{"formula": "BaCaCuAl", "sg": "R3m", "case": "neutral Ca-on-Ba antisite, 28-atom cell, from the pure elements", "xc": "rev-vdW-DF2", "remark": "doubtful: it includes the strain energy of another functional's geometry", "E_f [eV]": 0.02}
{"formula": "magnesium silicide Mg3Si2", "case": "(100) slab, thickness ~8 Å, Zn replacing the outermost Mg atoms", "xc": "TM", "N(E) within ~0.2 eV of E_F [states/eV per atom]": 0.313}
{"formula": "intermetallic ZrAuGaSn", "sg": "No. 47", "case": "neutral gold antisite on the zirconium site, 32-atom host supercell, chemical potentials taken from the elemental phases", "xc": "optPBE-vdW", "remark": "doubtful: it includes the strain energy of another functional's geometry", "E_f [eV]": 2.29}
{"formula": "Sb4SeTe5", "sg": "Imm2", "case": "neutral Te-on-Sb antisite (site 4 of 4), 30-atom cell, from the pure elements", "xc": "PBEsol", "E_f [eV]": -0.25}